crystal, symmetry, system, theory, remark, result
orthorhombic Sr5Pb3F, Fmmm, "N_F, substitution level 1/4", DFT-PBEsol, -, density of electronic states g(E) within roughly 0.4 eV on either side of the Fermi level 0.658 states/eV per atom
orthorhombic InBr, Cmcm, "Li_i^{0}, supercell size: 24 atoms, chemical potential limit: Br-rich", DFT-r2SCAN, doubtful: it includes the strain energy of another functional's geometry, E_f -0.11 eV
Ca2Pt6Si3, P31m, "neutral Si-on-Pt antisite (10-fold site), 33-atom cell, from the pure elements", DFT-r2SCAN, -, E_f 0.72 eV
monoclinic Sn5Ge7, Cm, "In_Sn (site 2 of 5), substitution level 1/10", DFT-r2SCAN, -, density of electronic states g(E) within roughly 0.4 eV on either side of the Fermi level 0.143 states/eV per atom
SnPtS2Te2, Pm, "Br substituting for Te (next to 1 Pt and 2 Sn), 1 in 8", HSE06+D3(BJ), -, calculated energy of the lowest unoccupied state relative to the highest occupied state 0.000 eV; calculated maximum gap around the Fermi energy 0.548 eV
tetragonal AuGeP2(110) surface, I-42d, slab thickness = 3.9 Å, DFT-PBEsol, -, density of electronic states g(E) within roughly 0.2 eV on either side of the Fermi level 0.649 states/eV per atom
rhombohedral La8As5S3, R-3m, "La_i^{0}, supercell size: 32 atoms, reference: pure elements", OFR2, doubtful: it includes the strain energy of another functional's geometry, E_f 3.44 eV
rhombohedral Cr3N2(0001) surface, R-3c, slab thickness = 9.4 Å, DFT-HSE06, -, workfunction 5.70 eV
tetragonal La2TiIr4Ge3, P-4m2, "H_i^{0}, calculated in a cell of 30 atoms", r2SCAN+D3(BJ), -, density of electronic states g(E) within roughly 0.4 eV on either side of the Fermi level 0.619 states/eV per atom
Cu3AgHf2P4, Cm, -, DFT-PBEsol, -, cell volume per atom 15.6 A^3/atom
X1-Lu2SiO5, -, "Co_Si, substitution level 1/4", DFT-r2SCAN, -, a-axis lattice constant 9.113 Å; unit cell dimension b 6.646 Å; c 6.646 Å; average distance from the dopant site to its 4 nearest neighbors 1.787 Å; relative variation of the volume per atom 1.902 %
monoclinic GeSi5, P2/c, "Vac_Si^{0} (site 2 of 3), supercell size: 48 atoms, chemical potential limit: Ge-rich", BEEF-vdW, doubtful: it includes the strain energy of another functional's geometry, E_f 3.40 eV
Ta3Co, Pm-3n, "Ti substituting for Ta, 1 in 24", DFT-r2SCAN, -, a-axis lattice constant 5.043 Å; average distance from the dopant site to its 14 nearest neighbors 2.925 Å; relative variation of the volume per atom -0.414 %
orthorhombic BaHOI, Pnma, "Y_Ba, substitution level 1/8", vdW-DF-C09, doubtful: it includes the strain energy of another functional's geometry, ΔE_sub 1.84 eV
tetragonal Li2AlGaTe4, I-4, -, PET-MAD-S 1.6 (machine-learned potential), -, Hill shear modulus 14.24 GPa; polycrystalline Young's modulus (Hill) 36.62 GPa; maximum zone-centre phonon frequency ω_max of the modelled cell 326.9 cm⁻¹; VRH Poisson's ratio 0.286; longitudinal wave velocity of the polycrystalline aggregate 3.325 km/s; isotropic aggregate VS 1.821 km/s
La4Zr3O12, R-3, "neutral Zr vacancy (site 1 of 2), 38-atom cell, from the pure elements", DFT-r2SCAN, -, E_f 17.16 eV